Calculated properties

When Ag2Al intermetallic in Pmmn (-1.5% isotropic strain within the (001) plane) is calculated with DFT (LDA), the density of states within about 0.2 eV of the Fermi energy is 0.307 states/eV per atom, the strain energy per atom is 4.054 meV atom⁻¹ and the average in-plane normal stress (+ tensile, − compressive) is -2.944 GPa.